Simulation summary

amorphous silicon-carbon (30 at.% Si and 70 at.% C, density 2.154 g/cm³); r²SCAN+rVV10 (remark: a learned potential made the glass; this method failed its lab check; its conductivities tend to be low); κAF(100 K) 0.404 W/m-K; κAF(150 K) 0.625 W/m-K; κAF(200 K) 0.786 W/m-K; κAF(250 K) 0.903 W/m-K; κAF(400 K) 1.10 W/m-K; κAF(500 K) 1.17 W/m-K
amorphous Ta₀.₇₆Bi₀.₂₄O₂.₂₆; r²SCAN+rVV10 (remark: a learned potential made the glass; this method failed its lab check; its conductivities tend to be low); κAF(600 K) 0.705 W/m-K